DFT results

- tetragonal BiOBr, -4.5% isotropic strain within the (001) plane: LAK computed VBM–CBM gap 3.44 eV [measured: unstrained BiOBr (matlockite (PbFCl type), P4/nmm): band gap = 2.8 eV (approximate)]